Calculated properties

formula	system	theory	remark	C 1s BE shift from C bonded to 3 H and N in gas-phase Me2NH [eV]
α-quartz SiO2(10-10) with 7.6 vicinal silanols per nm²	C atom (in C2H8N, which has no bond to the surface; bonded to 3 H and N; one of 2 alike) of reacted HNMe2 (turned into C2H8N (with H from the slab, with no bond to the surface)), coverage 0.76 per nm²	PBEsol ΔSCF on r2SCAN+rVV10 geometries	not checked against measurements; other products may be lower	1.10